Calculated properties

According to PBEsol, GaAl<sub>2</sub>PAs<sub>2</sub> (11-20) [P3m1] (4.0 Å thin film) has an ionization potential of 5.63 eV.
According to HSE06@PBE, the (110) surface of rock-salt SrTe [Fm-3m] (14.0 Å film) has an ionization potential of 4.62 eV.